Simulation summary

Within r²SCAN, BaSrAu4 (space group P6/mmm, no. 191) is found to have an interband contribution to ε_2 at 0.5 eV of 34, an interband contribution to ε_2 at 0.75 eV of 15, an interband contribution to ε_2 at 1 eV of 5.4, an interband contribution to ε_2 at 1.25 eV of 4.5, an interband contribution to ε_2 at 1.5 eV of 8.0 and an interband contribution to ε_2 at 2 eV of 14.

Within r²SCAN, Sc11Mg13 (space group Cmmm, no. 65) is found to have a magnetization of 0.012 T and a degree of spin polarisation at the Fermi energy of 0.0 %.

Ti2TaPd3 (space group Cmmm) was studied in r²SCAN, where its elastic stiffness constant C11 equals 215 GPa, its elastic stiffness constant C12 equals 168 GPa, its elastic stiffness constant C13 equals 136 GPa, its elastic stiffness constant C22 equals 218 GPa, its elastic stiffness constant C23 equals 140 GPa and its elastic stiffness constant C33 equals 294 GPa.

Mn2ZrAl (space group Fm-3m, no. 225) was studied in r²SCAN, where its free-carrier plasma frequency equals 4.97 eV, its root-mean-square Fermi velocity equals 4.48 ×10⁵ m/s, its figure of merit ρ_0λ equals 9.23 ×10⁻¹⁶ Ω m² and its spin polarisation of the current equals 4 %.

La3Rh2Ge4 (space group C2/m, no. 12) was studied in r²SCAN, where its 5d orbital population per La atom (occupied states) equals 2.1, its occupied La 5d band centre relative to E_F equals -2.44 eV, its 4f orbital population per La atom (occupied states) equals 0.2, its occupied La 4f band centre relative to E_F equals -1.69 eV, its 4d orbital population per Rh atom (occupied states) equals 8.3 and its occupied Rh 4d band centre relative to E_F equals -2.82 eV.

ZrTaNb2 (space group Fm-3m, no. 225) was studied in r²SCAN, where its unscreened Drude plasma frequency ħω_p equals 7.65 eV, its energy of the lowest-lying plasmon equals 10.25 eV, its −ε′/ε″ (633 nm) equals 0.88, its solar absorptivity of the opaque material equals 30 %, its visible light transmittance of a 10 nm film equals 40 % and its mean interband ε″ (800–2500 nm) equals 25.

YRuSi3 (space group I4mm, no. 107) was studied in r²SCAN, where its incompressibility equals 130 GPa.

CaNiSn (space group Pnma, no. 62) was studied in r²SCAN, where its calculated band gap with SOC equals 0.00 eV.

C28H32Cl2MnN8O2 (space group P-1) was studied in r²SCAN+rVV10 shifted to the HSE06 gap, where its direct absorption onset at α = 1 μm⁻¹ equals 4.00 eV, its calculated energy difference ΔE (absorption onset minus band gap) equals 0.11 eV, its direct absorption onset at α = 10 μm⁻¹ equals 6.03 eV, its α at 589 nm (direct transitions only) equals 0.00 per μm and its ideal solar cell efficiency for a 0.5 μm thick absorber with direct absorption only equals 0.0 %.

Within r²SCAN, K2TiW3O12 (space group R-3m) is found to have an effective mass of conduction electrons within the a–b plane of 0.97 m_e and an electron effective mass along c of 12 m_e.

Zr2AtBr5 (space group Amm2, no. 38) was studied in r²SCAN+rVV10 shifted to the HSE06 gap, where its a-axis refractive index at 589 nm equals 0.79, its refractive index along the b axis at 589 nm equals 2.12 and its index of refraction for c-polarized light (589 nm) equals 2.25.

Within r²SCAN, Ti6MnGe2 (space group P-62m, no. 189) is found to have a ⟨q_Bader⟩(Ti) of 1.03 e, a ⟨q_Bader⟩(Mn) of -2.32 e and a ⟨q_Bader⟩(Ge) of -1.93 e.